## O2SSeZr2 in P2_1, monoclinic, H interstitial (H_i)
r2SCAN+rVV10, against HSE06's band edges results
ionization energy of the deepest defect level, measured from the nearer band edge: 0.79 eV
donor ionization energy: 0.79 eV
EA − EV: 2.37 eV
defect formation energy of interstitial hydrogen in the +1 charge state for EF at the top of the valence band: -0.14 eV

## Zn5In2Sn5N12 in Pc, O on N's site
a hydrogen-like model (on r2SCAN+rVV10's band mass) results
remark: a hydrogen-like estimate
ionization energy of the deepest defect level, measured from the nearer band edge: 0.01 eV
dopant donor ionisation energy from the conduction-band edge: 0.01 eV

## AgAs2In3S2 in P-4m2, tetragonal, H interstitial (H_i)
a hydrogen-like model (on r2SCAN+rVV10's band mass) results
remark: a hydrogen-like estimate
ionization energy of the deepest defect level, measured from the nearer band edge: 0.01 eV
donor ionization energy: 0.01 eV

## Ba3ZnO4 in R-3c, K on Ba's site
r2SCAN, against HSE06's band edges results
ionization energy of the deepest defect level, measured from the nearer band edge: 0.59 eV
depth of the impurity acceptor level above the top of the valence band: 0.59 eV

## HgSe3Zn2 in Cc, monoclinic, As on the Se site (As_Se)
r2SCAN+rVV10, against HSE06's band edges results
ionization energy of the deepest defect level, measured from the nearer band edge: 0.37 eV
donor ionization energy: 1.26 eV
EA − EV: 0.37 eV

## Si2(CN2)N2 in Aea2, interstitial F
r2SCAN, against HSE06's band edges results
ionization energy of the deepest defect level, measured from the nearer band edge: 1.60 eV
EA − EV: 1.60 eV

## lithium indate in Pmm2, orthorhombic, vacancy on the O sublattice (V_O)
r2SCAN, against HSE06's band edges results
ionization energy of the deepest defect level, measured from the nearer band edge: 1.06 eV

## AcAlO6SrTi in R3m, rhombohedral, Au interstitial (Au_i)
r2SCAN, against HSE06's band edges results
ionization energy of the deepest defect level, measured from the nearer band edge: 2.04 eV

## Hg4MgS5 in I-4m2, tetragonal, P on the S site (P_S)
r2SCAN+rVV10, against HSE06's band edges results
ionization energy of the deepest defect level, measured from the nearer band edge: 0.47 eV
donor ionization energy: 0.47 eV
EA − EV: 0.49 eV

## I2Sn2Te in Pnma, orthorhombic, H interstitial (H_i)
r2SCAN+rVV10, against HSE06's band edges results
ionization energy of the deepest defect level, measured from the nearer band edge: 0.53 eV
donor ionization energy: 1.11 eV
EA − EV: 0.53 eV
defect formation energy of interstitial hydrogen in the +1 charge state for EF at the top of the valence band: 0.99 eV

## Cd3SSe2 in Cc, monoclinic, Na on the Cd site (Na_Cd)
r2SCAN+rVV10, against HSE06's band edges results
ionization energy of the deepest defect level, measured from the nearer band edge: 0.29 eV
depth of the impurity acceptor level above the top of the valence band: 0.29 eV

## Cd3MgSe4 in P-43m, cubic, H interstitial (H_i)
r2SCAN+rVV10, against HSE06's band edges results
ionization energy of the deepest defect level, measured from the nearer band edge: 0.39 eV
donor ionization energy: 0.39 eV
EA − EV: 1.65 eV
defect formation energy of interstitial hydrogen in the +1 charge state for EF at the top of the valence band: 0.56 eV